DFT results

[r²SCAN] Sc5C [R-3m]: DOS within ~0.2 eV of EF = 1.376 states/eV per atom
[PBEsol] cubic Pd7Pb [Fm-3m], constrained to the Ag7Pb lattice: DOS within ~0.2 eV of EF = 1.562 states/eV per atom, Voigt–Reuss–Hill shear modulus = 20.50 GPa, Hill Young's modulus EH = 56.18 GPa, elastic stiffness coefficient c11 = 88.62 GPa, elastic stiffness coefficient c12 = 63.99 GPa, elastic stiffness coefficient c44 = 28.84 GPa
[HSE06] anti-ReO3-type sodium nitride: DOS within ~0.2 eV of EF = 0.606 states/eV per atom, average Fermi velocity = 1.102 10⁵ m/s
[HSE06] BaCaPt [P4/nmm] (remark: doubtful): DOS within ~0.2 eV of EF = 0.414 states/eV per atom
[PBEsol] cubic niobium monosulfide [Fm-3m]: DOS within ~0.2 eV of EF = 0.880 states/eV per atom, average Fermi velocity = 7.308 10⁵ m/s, E − E(NiAs-type) = 481.9 meV atom⁻¹
[PBEsol+D3] tetragonal Au2InBi [P4/mmm], -0.75% [100] uniaxial strain: DOS within ~0.2 eV of EF = 0.437 states/eV per atom, average Fermi velocity = 9.890 10⁵ m/s
[EV93] monoclinic HfTaSeTe3 [Pm]: DOS within ~0.2 eV of EF = 0.457 states/eV per atom
[PBEsol] orthorhombic MnPt5 [Cmmm]: DOS within ~0.2 eV of EF = 1.052 states/eV per atom, spin polarization P close to the Fermi level = 23.02 %, maximum spin magnetic moment on a single atom = 3.661 Bohr magnetons, orbital magnetic moment of the most magnetic element = 0.039 Bohr magnetons
[PBEsol] Ce2Se2BrCl [P-4m2], +2% uniaxial strain along [001], other dimensions held (remark: doubtful: the average over energy may be far from the value at the Fermi level itself, and can even change the other way): DOS within ~0.2 eV of EF = 2.836 states/eV per atom
[PBEsol] tetragonal WRh2Al [P4/mmm], biaxially strained by +1% in the (100) plane: DOS within ~0.2 eV of EF = 0.336 states/eV per atom, average Fermi velocity = 5.698 10⁵ m/s, total energy per atom referenced to zero strain = 4.285 meV atom⁻¹, ⟨σ∥⟩ (tension positive) = 5.025 GPa
[HSE06] orthorhombic RuPt4NiGe4 [Amm2]: DOS within ~0.2 eV of EF = 0.336 states/eV per atom
[PBEsol] IrCo5Pt2 [Amm2] (remark: doubtful: two programs disagree under PBEsol): DOS within ~0.2 eV of EF = 0.907 states/eV per atom